Simulation summary

r2SCAN with spin–orbit coupling gives Rh5Ni5Cr2 (C2/m) an orbital magnetic moment of chromium with spins along the b axis of 0.008 μB and a Cr orbital moment for magnetization along [1 0 0.68] of 0.012 μB.

r2SCAN with HSE06 band edges predicts that Pt on Mg's site in La2MgPtO6 (P21/c) (in the growth that favours it most) has a ΔE_f(q = +1) with the Fermi energy at the VBM of 0.18 eV.

r2SCAN+rVV10 gives the 197Au Mössbauer spectrum of Ag2AuSnSe4 (I-42m) a ΔE_Q(Au) of 0.66 mm/s, an EFG V_zz (Au) of 6.21 ×10²¹ V/m² and a η_Q(Au) of 0.00.

r2SCAN with spin–orbit coupling gives SnNbFe2 (Fm-3m) an anisotropy constant K of -0.12 MJ/m³ and a magnetic anisotropy energy (MAE) of -0.022 meV per magnetic atom.